First-principles data

Au (Fm-3m)
functional: PW91
density of states within about 0.4 eV of the Fermi energy: 0.303 states/eV per atom
isotropic shear modulus μ (Hill approximation): 21.01 GPa
modulus of elasticity (Hill average): 59.87 GPa
c11: 145.0 GPa
c12: 127.2 GPa
experimental value: shear modulus = 28.5 GPa (polycrystal, hard-drawn), Young's modulus = 80 GPa (fcc, 293 K), C11 = 187 GPa (fcc, single crystal), C12 = 157 GPa (single crystal, 298 K, adiabatic)

Nb2AsP (Imm2), Se substituting for As, 20% Se
functional: DFT (PBEsol)
density of states within about 0.4 eV of the Fermi energy: 0.274 states/eV per atom

A15 V3Si (Pm-3n)
functional: DFT (LDA)
density of states within about 0.4 eV of the Fermi energy: 1.288 states/eV per atom

NbGe2 (P6_222)
functional: rSCAN
density of states within about 0.4 eV of the Fermi energy: 0.347 states/eV per atom

TiMoN2 (P3m1), Vac_Mo (q = 0) (site 1 of 2), cell size N_atoms = 32
functional: DFT (r2SCAN)
density of states within about 0.4 eV of the Fermi energy: 0.434 states/eV per atom

ZrTi2N3 (I4/mmm), neutral Ti vacancy, 30-atom cell
functional: r²SCAN+SOC
density of states within about 0.4 eV of the Fermi energy: 0.274 states/eV per atom

Ga3AlN3P (P3m1)
functional: DFT (PBE)
density of states within about 0.4 eV of the Fermi energy: 0.052 states/eV per atom

SnP3 (R-3m), neutral P vacancy, 32-atom cell
functional: DFT (LDA)
density of states within about 0.4 eV of the Fermi energy: 0.238 states/eV per atom

WVN2 (P63/mmc), neutral N vacancy, 32-atom cell
functional: DFT (PBEsol)
density of states within about 0.4 eV of the Fermi energy: 0.361 states/eV per atom

WMoPt3Al7 (P312)
functional: MS2
density of states within about 0.4 eV of the Fermi energy: 0.425 states/eV per atom

AuAg5 (P-3m1)
functional: DFT (PBEsol)
remark: doubtful
density of states within about 0.4 eV of the Fermi energy: 0.258 states/eV per atom

FePd (P6_3/mmc), Vac_Fe (q = 0), cell size N_atoms = 36
functional: DFT (PBEsol)
density of states within about 0.4 eV of the Fermi energy: 0.925 states/eV per atom
spin polarization ratio near the Fermi energy: -59.85 %
total spin moment ms of the cell: 54.33 μ_B
largest local spin magnetic moment μ_spin: 2.913 μ_B

MgAl2 (Fd-3m)
functional: DFT (PBE)
density of states within about 0.4 eV of the Fermi energy: 0.403 states/eV per atom

In2Ga4P3Sb3 (Pmm2)
functional: r²SCAN+SOC
density of states within about 0.4 eV of the Fermi energy: 0.029 states/eV per atom

Hf4Al2CN (P-3m1), C_N (q = 0), cell size N_atoms = 32
functional: DFT (PBE)
density of states within about 0.4 eV of the Fermi energy: 0.336 states/eV per atom

C54 TiGe2 (Fddd)
functional: DFT (r2SCAN)
density of states within about 0.4 eV of the Fermi energy: 0.329 states/eV per atom